Calculated properties

tetragonal Th$_3$Ge$_2$ (P4/mbm) by r²SCAN+rVV10 -> mass density 10.63 g/cm3, signed distance to the hull of all other phases (positive above) -16 meV per atom, E$_{coh}$ 6.20 eV/atom, density of states at the Fermi level 0.81 per eV per atom [experiment: density = 10.48 g/cm³ (tetragonal)]
monoclinic Ca$_2$AgGa$_3$ (Cm) by r2SCAN -> mass density 5.13 g/cm3, signed distance to the hull of all other phases (positive above) 10 meV per atom, E$_{coh}$ 3.12 eV/atom, density of states at the Fermi level 0.42 per eV per atom
Ba2CrTaO6 (P63/mmc) by r²SCAN+U -> mass density 7.43 g/cm3, signed distance to the hull of all other phases (positive above) -68 meV per atom
Ba2PrSbO6 (R-3) by r²SCANh -> mass density 6.61 g/cm3, signed distance to the hull of all other phases (positive above) -81 meV per atom [experiment: Ba2PrSbO6 (Fm-3m): density = 6.676 g/cm³]
monoclinic ZnNiGe$_2$O$_6$ (C2/c) by r²SCAN+U -> mass density 5.54 g/cm3, signed distance to the hull of all other phases (positive above) 46 meV per atom
GaAlTe2 (P-6m2) by r²SCAN+rVV10 -> mass density 4.74 g/cm3, signed distance to the hull of all other phases (positive above) 14 meV per atom, E$_{coh}$ 3.37 eV/atom
monoclinic TiVC$_2$ (C2/m) by r2SCAN -> mass density 5.38 g/cm3, signed distance to the hull of all other phases (positive above) 35 meV per atom, E$_{coh}$ 6.90 eV/atom, density of states at the Fermi level 0.38 per eV per atom
Al4B6O15 (R3) by r²SCAN+rVV10 -> mass density 2.83 g/cm3, signed distance to the hull of all other phases (positive above) 11 meV per atom, E$_{coh}$ 6.71 eV/atom